DFT results

[PBE] monoclinic AlGaCs₂S₄ (space group C2, No. 5): ρ_calc = 3.10 g/cc, signed distance to the hull of all other phases (positive above) = 1 meV per atom, E_coh per atom = 3.68 eV per atom
[r2SCAN+U] orthorhombic MnBeF₄ (space group Cmcm, No. 63): ρ_calc = 3.26 g/cc, signed distance to the hull of all other phases (positive above) = 25 meV per atom
[r2SCAN] orthorhombic ZnPtCa₂ (space group Pmc2₁, No. 26): ρ_calc = 5.82 g/cc, signed distance to the hull of all other phases (positive above) = 2 meV per atom, E_coh per atom = 3.54 eV per atom, D(EF) = 0.50 per eV per atom
[r2SCAN+rVV10] orthorhombic AgS₃I (space group Pmna, No. 53): ρ_calc = 4.31 g/cc, E_coh per atom = 2.85 eV per atom
[r2SCAN] BiGaO3 (space group R3c): ρ_calc = 8.93 g/cc, signed distance to the hull of all other phases (positive above) = 48 meV per atom, E_coh per atom = 4.35 eV per atom
[PBE] orthorhombic AlCsSeI₂ (space group Immm, No. 71): ρ_calc = 3.51 g/cc, signed distance to the hull of all other phases (positive above) = 3 meV per atom, E_coh per atom = 3.00 eV per atom
[r2SCAN+U] monoclinic MgFe₃O₁₀P₂ (space group P2₁/c, No. 14): ρ_calc = 3.88 g/cc, signed distance to the hull of all other phases (positive above) = 7 meV per atom
[r2SCAN] monoclinic CdPbOCl₂ (space group C2/m, No. 12): ρ_calc = 6.07 g/cc, signed distance to the hull of all other phases (positive above) = 2 meV per atom, E_coh per atom = 3.25 eV per atom
[r2SCAN+U+rVV10] rhombohedral VLiI₃ (space group R3c, No. 161): ρ_calc = 4.91 g/cc, signed distance to the hull of all other phases (positive above) = 58 meV per atom
[r2SCAN] hexagonal CdRu₃Lu₂ (space group P6₃/mmc, No. 194): ρ_calc = 11.60 g/cc, signed distance to the hull of all other phases (positive above) = 121 meV per atom, E_coh per atom = 5.02 eV per atom, D(EF) = 0.62 per eV per atom
[r2SCAN] tetragonal Ag₂BaSiS₄ (space group I-42m, No. 121): ρ_calc = 4.59 g/cc, signed distance to the hull of all other phases (positive above) = -33 meV per atom, E_coh per atom = 4.09 eV per atom
[PBE] 15R-ZnS (space group R3m, No. 160): ρ_calc = 4.01 g/cc, signed distance to the hull of all other phases (positive above) = -541 meV per atom, E_coh per atom = 2.90 eV per atom; vs measured: ZnS (phase not stated): cohesive energy = 3.18 eV per atom (bulk 3D crystal); ZnS (α, P63mc): density = 3.98 g/cm³ (300 K)